{"formula": "Ag substituting for Al at the (211) twin boundary in θ-CuAl2", "case": "solute on the Al site 1.3 Å away from the interface plane, boundary area of 0.74 nm² per solute atom", "xc": "DFT (r2SCAN)", "remark": "not checked against measurements", "solute binding energy relative to a substitutional site in bulk CuAl2, negative if bound [eV]": -0.25}
{"formula": "a 4-atom Co cluster on bare IrO2(110)", "case": "lowest form found, unreacted with the surface", "xc": "RPBE", "remark": "the same calculation in r2SCAN+rVV10 missed its lab check; may include a change of the surface itself; the thin slab distorts", "cluster binding energy per atom vs. separated adatoms on the surface (positive = bound) [eV]": 0.52}